1. trigonal Y3Al4Ge2 (P31m), substitutional gallium on the germanium site, 1 in every 6 substituted: r2SCAN DOS within ~0.4 eV of E_F 0.398 states/eV per atom
2. cubic LaYAgAl (F-43m): revTPSS DOS within ~0.4 eV of E_F 0.914 states/eV per atom
3. LaPt4Ge12 (Im-3), neutral C interstitial, 34-atom cell: r2SCAN+SOC DOS within ~0.4 eV of E_F 0.363 states/eV per atom
4. monoclinic Pd3Au4Cu (C2/m), neutral palladium monovacancy (next to 8 Au and 4 Pd), 32-site supercell: r2SCAN+SOC (remark: doubtful: the average over energy may be far from the value at the Fermi level itself, and can even change the other way) DOS within ~0.4 eV of E_F 0.445 states/eV per atom
5. NiCo2Ge2 (Pmma), As substituting for Ge (9-fold site), 1 in 12: PBEsol DOS within ~0.4 eV of E_F 0.718 states/eV per atom
6. monoclinic PtPdSi (Pm), substitutional cobalt on the platinum site (site 1 of 3), 1 in every 12 substituted: HSEsol DOS within ~0.4 eV of E_F 0.202 states/eV per atom
7. tetragonal Ti7Bi (I4/mmm), neutral titanium monovacancy (next to 2 Bi and 10 Ti), 32-site supercell: HSE06 DOS within ~0.4 eV of E_F 0.742 states/eV per atom
8. D022 TaAl3, substitutional arsenic on the aluminum site (site 2 of 2), 1 in every 27 substituted: HSE06 DOS within ~0.4 eV of E_F 0.203 states/eV per atom
9. trigonal Zr5Te6 (P-3m1), substitutional lutetium on the zirconium site (site 1 of 4), 1 in every 15 substituted: HSE12s DOS within ~0.4 eV of E_F 0.491 states/eV per atom
10. monoclinic TaTi7Si7Ge (Pm), neutral silicon monovacancy (site 3 of 7), 32-site supercell: MVS DOS within ~0.4 eV of E_F 0.602 states/eV per atom
11. tetragonal Pt2Si, substitutional gallium on the platinum site, dopant: Ga, 6.25%: PBEsol DOS within ~0.4 eV of E_F 0.354 states/eV per atom
12. orthorhombic RuCo4Si5 (Cmmm): MS-B86bl DOS within ~0.4 eV of E_F 0.358 states/eV per atom, spin polarization ratio near the Fermi energy -7.67 %, largest local spin magnetic moment μ_spin 0.908 μ_B
13. triclinic Sc3Si5 (P1), neutral hydrogen in an interstitial position, 32-site supercell: HSE06 DOS within ~0.4 eV of E_F 0.235 states/eV per atom
14. hexagonal Fe6Al2B (P-62m), neutral aluminum-on-iron antisite defect (14-fold site), 27-site supercell: r2SCAN DOS within ~0.4 eV of E_F 0.486 states/eV per atom, spin polarization ratio near the Fermi energy -56.86 %, total magnetic moment per cell 40.02 μ_B, largest local spin magnetic moment μ_spin 2.641 μ_B
15. trigonal MoPd2Au2 (P-3m1), neutral molybdenum monovacancy, 35-site supercell: HSE06 DOS within ~0.4 eV of E_F 0.419 states/eV per atom
16. Mg3Y3IrCuZn (P3), neutral Y vacancy, 27-atom cell: r2SCAN DOS within ~0.4 eV of E_F 0.705 states/eV per atom
17. orthorhombic CaMo2O4 (Cmcm): OFR2 DOS within ~0.4 eV of E_F 0.298 states/eV per atom
18. tetragonal ordered TiIn0.5Al0.5 (P4/mmm): PBEsol DOS within ~0.4 eV of E_F 0.826 states/eV per atom
19. tetragonal V2FeIr9 (P4/mmm), neutral iridium monovacancy (site 1 of 4), 48-site supercell: r2SCAN (remark: not the ground state) DOS within ~0.4 eV of E_F 0.684 states/eV per atom, spin polarization ratio near the Fermi energy 10.67 %, total magnetic moment per cell 15.05 μ_B, largest local spin magnetic moment μ_spin 3.363 μ_B
20. tetragonal MgLa2Pt3Zn4 (P-4m2): r2SCAN DOS within ~0.4 eV of E_F 0.496 states/eV per atom
21. trigonal NbSi2 (P3112), substitutional titanium on the niobium site, 1 in every 9 substituted: r2SCAN+SOC DOS within ~0.4 eV of E_F 0.297 states/eV per atom
22. rhombohedral Hf2V3Fe (R-3m), substitutional scandium on the hafnium site, 1 in every 8 substituted: optB88-vdW DOS within ~0.4 eV of E_F 1.123 states/eV per atom
23. Zr3GaN2 (P63/mmc), Al substituting for Ga, 1 in 6: r2SCAN DOS within ~0.4 eV of E_F 0.409 states/eV per atom
24. L21 Rh2NiSn, substitutional cobalt on the rhodium site, 1 in every 16 substituted: r2SCAN (remark: doubtful: the cells may be in different spin or electronic states, so their differences needn't come from the stated change) DOS within ~0.4 eV of E_F 0.723 states/eV per atom, total magnetic moment per cell 10.61 μ_B, largest local spin magnetic moment μ_spin 1.633 μ_B